DFT results

Within optB88-vdW, L12 TaCo3 (space group Pm-3m) (+1.5% biaxial strain in the (110) plane, other dimensions held) is found to have a density of states within about 0.2 eV of the Fermi level of 1.087 states/eV per atom, a mean Fermi velocity of 2.400 10⁵ m/s, an energy relative to the unstrained cell of 8.829 meV/atom and a mean in-plane stress, positive in tension of 8.389 GPa. TaW2Ge3Si3 (space group Cm) was studied in r2SCAN+SOC, where its density of states within about 0.2 eV of the Fermi level equals 0.233 states/eV per atom. Within PBEsol+SOC, intermetallic IrSn2 (space group Fm-3m) is found to have a density of states within about 0.2 eV of the Fermi level of 0.457 states/eV per atom and a mean Fermi velocity of 6.708 10⁵ m/s. intermetallic PdCuAuSn (space group Pmm2) ((100) in-plane biaxial strain of -3.6%) was studied in r2SCAN+rVV10, where its density of states within about 0.2 eV of the Fermi level equals 0.325 states/eV per atom. NbSF2 (space group P4/mmm) was studied in GGA-PBE, where its density of states within about 0.2 eV of the Fermi level equals 0.466 states/eV per atom and its mean Fermi velocity equals 4.949 10⁵ m/s. NiAs-type nickel monotelluride (under uniaxial strain of -3% in the [0001] direction) was studied in r²SCAN, where its density of states within about 0.2 eV of the Fermi level equals 0.585 states/eV per atom. CaF2-type PtGa2 (using the PtAl2 cell parameters) was studied in rSCAN, where its density of states within about 0.2 eV of the Fermi level equals 0.346 states/eV per atom and its mean Fermi velocity equals 11.56 10⁵ m/s. Within GGA-PBE, Ti4VCN4 (space group Immm) is found to have a density of states within about 0.2 eV of the Fermi level of 0.474 states/eV per atom. Within r²SCAN, intermetallic Ni2Cu3Al3 (space group C2/m) (using the Ag2Cu3Al3 cell parameters) is found to have a density of states within about 0.2 eV of the Fermi level of 0.429 states/eV per atom. Within GGA-PBEsol, intermetallic AgIn2Sn2 (space group Fmm2) (under 1 GPa) is found to have a density of states within about 0.2 eV of the Fermi level of 0.457 states/eV per atom. Within LAK, intermetallic CoFe3 (space group P4/mmm) is found to have a density of states within about 0.2 eV of the Fermi level of 0.355 states/eV per atom, a mean Fermi velocity of 5.199 10⁵ m/s, a spin polarisation near the Fermi level of -35.14 % and a largest spin moment on one atom of 2.859 μB. Within r²SCAN, AlAs (aluminium arsenide) (space group P63/mmc) is found to have a density of states within about 0.2 eV of the Fermi level of 0.146 states/eV per atom.